Calculated properties

crystal; space group; theory; result
K2CuSi4O10; P21/m; r2SCAN+U; E_form -2.71 eV per atom
CaCo2GeAs; I4mm; r²SCAN; "shortest Co–As bond length 2.32 Å; shortest Co–Ge bond length 2.32 Å; shortest Ca–As bond length 3.12 Å"
tetragonal Ni₂PtCu; I-4m2, tetragonal; r²SCAN; volume per atom 12.1 A^3/atom
Ru; R-3m; r²SCAN; "imaginary part of the interband dielectric function at 0.5 eV 136; imaginary part of the interband dielectric function at 0.75 eV 70; imaginary part of the interband dielectric function at 1 eV 67; imaginary part of the interband dielectric function at 1.25 eV 54; imaginary part of the interband dielectric function at 1.5 eV 55; imaginary part of the interband dielectric function at 2 eV 60"
monoclinic MgMn₅Cl₁₂; C2/m, monoclinic; r2SCAN+U+rVV10; μ0M 0.14 T
orthorhombic IrGa₂Sn; Cmcm, orthorhombic; r²SCAN; "imaginary part of the interband dielectric function at 0.5 eV 22; imaginary part of the interband dielectric function at 0.75 eV 24; imaginary part of the interband dielectric function at 1 eV 40; imaginary part of the interband dielectric function at 1.25 eV 34; imaginary part of the interband dielectric function at 1.5 eV 30; imaginary part of the interband dielectric function at 2 eV 25"
NiGeO3; R-3; r2SCAN+U; "average Bader volume of Ni 8.8 Å³; average Bader volume of Ge 6.2 Å³; average Bader volume of O 11.1 Å³"
triclinic C₃₂H₂₆N₂O₁₂; P-1, triclinic; r2SCAN+rVV10; E_form -0.35 eV per atom